Calculated properties

1. In2Al3P2As3 (Cm, No. 8), Te incorporated on the P sublattice (Te_P) (next to 4 Al), 1/6 substitution: PET-MAD-S 1.6 (machine-learned potential) ΔE_sub 0.40 eV
2. iron trigallide (FeGa3) (P42/mnm, No. 136), In incorporated on the Ga sublattice (In_Ga) (3-fold site), 1/24 substitution: DFT-LDA (remark: doubtful: it includes the strain energy of another functional's geometry) ΔE_sub 0.58 eV
3. SrLaGa2 (P-1, No. 2), Ge incorporated on the Ga sublattice (Ge_Ga) (8-fold site), 1/16 substitution: DFT (PBEsol) ΔE_sub -0.61 eV
4. Hf2TaSnS8 (P3m1, No. 156), La incorporated on the Hf sublattice (La_Hf) (site 2 of 2), 1/8 substitution: optB88-vdW (remark: doubtful: it includes the strain energy of another functional's geometry) ΔE_sub 1.82 eV
5. ZrCuGaGe (P4/nmm, No. 129), Li incorporated on the Cu sublattice (Li_Cu), 1/8 substitution: r2SCAN meta-GGA ΔE_sub -0.14 eV
6. CuPtF6 (R-3, No. 148), Bi incorporated on the Pt sublattice (Bi_Pt), 1/4 substitution: WC (remark: doubtful: it includes the strain energy of another functional's geometry) ΔE_sub -3.49 eV
7. NbCo5 (C2/c, No. 15), Ru incorporated on the Co sublattice (Ru_Co) (next to 10 Co and 2 Nb), 1/30 substitution: PET-OMat-S (machine-learned potential) ΔE_sub 0.05 eV
8. Cr2B (I4/mcm), Cu substituting for Cr, 1 in 16: HSE06 hybrid DFT ΔE_sub 0.68 eV
9. palladium triphosphide (PdP3) (Im-3, No. 204), Se incorporated on the P sublattice (Se_P), 1/24 substitution: TM (remark: doubtful: it includes the strain energy of another functional's geometry) ΔE_sub 0.77 eV
10. ordered Zr0.75Ti0.25Te2, Bi incorporated on the Te sublattice (Bi_Te) (next to 1 Ti and 2 Zr) in a sheet, 1/24 substitution: DFT (PBEsol) (remark: doubtful) ΔE_sub 1.40 eV
11. double perovskite strontium aluminum niobate, Ga incorporated on the Nb sublattice (Ga_Nb), 1/4 substitution: r2SCAN meta-GGA ΔE_sub 7.81 eV
12. A15 V3Au, Hf incorporated on the vanadium sublattice (Hf_V), 1/24 substitution: SevenNet-0 (machine-learned potential) ΔE_sub -0.17 eV
13. TaCr2 (Fd-3m, No. 227), Mn incorporated on the Ta sublattice (Mn_Ta), 1/8 substitution: DFT (PBEsol) ΔE_sub 1.14 eV
14. C54 RuAl2, Mn incorporated on the Ru sublattice (Mn_Ru), 1/16 substitution: HSE06 hybrid DFT ΔE_sub 4.14 eV
15. Ni5GaBi (P4/mmm, No. 123), Sn incorporated on the Bi sublattice (Sn_Bi), 1/4 substitution: rVV10 (remark: doubtful: it includes the strain energy of another functional's geometry) ΔE_sub -0.69 eV
16. Zr3GeO8 (I-42m, No. 121), Se incorporated on the Ge sublattice (Se_Ge), 1/4 substitution: rev-vdW-DF2 (remark: doubtful: it includes the strain energy of another functional's geometry) ΔE_sub 4.64 eV
17. ZrSn3S6Te2 (Cm, No. 8), P incorporated on the S sublattice (P_S) (site 2 of 4), 1/12 substitution: r2SCAN meta-GGA ΔE_sub 1.44 eV
18. Be4SeTe3 (P-4m2), P substituting for Te (site 1 of 2), 1 in 24: DFT-LDA (remark: doubtful: it includes the strain energy of another functional's geometry) ΔE_sub 0.85 eV
19. Hf4S2Se5Te (Pm, No. 6), Sb incorporated on the Se sublattice (Sb_Se) (site 4 of 5), 1/20 substitution: HSE06+D3(BJ) (remark: doubtful) ΔE_sub 3.08 eV
20. Ba3CaPd (R-3m), Ti substituting for Ca, 1 in 7: r2SCAN meta-GGA ΔE_sub 2.07 eV
21. alpha-plumbic oxide, Cl incorporated on the O sublattice (Cl_O), 1/16 substitution: r2SCAN meta-GGA ΔE_sub 1.07 eV
22. Cs4CdZnPb2 (C2/m, No. 12), Au incorporated on the Cd sublattice (Au_Cd), 1/4 substitution: DFT (PBEsol) ΔE_sub 0.08 eV
23. ZrSnSe4 (Pmn21, No. 31), Ta incorporated on the Zr sublattice (Ta_Zr), 1/4 substitution: r2SCAN+D3(BJ) ΔE_sub 1.64 eV
24. TiCoPtAl (I-4m2, No. 119), Zr incorporated on the Ti sublattice (Zr_Ti), 1/8 substitution: HSE06 hybrid DFT ΔE_sub 0.37 eV
25. disodium tetraselenide (NaSe2) (I-42d, No. 122), Te incorporated on the Se sublattice (Te_Se) (4-fold site), 1/32 substitution: vdW-DF-cx (remark: doubtful: it includes the strain energy of another functional's geometry) ΔE_sub 0.30 eV
26. La2Ni3AlGe4 (C222), As substituting for Ge (site 1 of 3), 1 in 12: DFT (PBEsol) ΔE_sub -0.24 eV
27. RuPt12Pd3 (P4/mmm, No. 123), Au incorporated on the Pt sublattice (Au_Pt) (site 4 of 5), 1/24 substitution: SevenNet-l3i5 (machine-learned potential) ΔE_sub 0.42 eV
28. beta-divanadium pentoxide (P21/m, No. 11), Ir incorporated on the vanadium sublattice (Ir_V) (4-fold site), 1/8 substitution: r2SCAN+D3(BJ) (remark: doubtful) ΔE_sub 7.13 eV
29. wurtzite beryllium monoxide, Si incorporated on the Be sublattice (Si_Be), 1/24 substitution: DFT-LDA (remark: doubtful: it includes the strain energy of another functional's geometry) ΔE_sub 7.11 eV
30. CV2 (P-3m1, No. 164), Se incorporated on the C sublattice (Se_C), 1/9 substitution: DFT (PBEsol) ΔE_sub 3.38 eV
31. magnesium metasilicate post-perovskite (Cmcm, No. 63), Pb incorporated on the Si sublattice (Pb_Si), 1/6 substitution: AM05 (remark: doubtful: it includes the strain energy of another functional's geometry) ΔE_sub 7.86 eV
32. Mg3HfAu4 (P4/mmm, No. 123), Li incorporated on the Mg sublattice (Li_Mg) (site 1 of 2), 1/12 substitution: mBEEF (remark: doubtful: it includes the strain energy of another functional's geometry) ΔE_sub 0.21 eV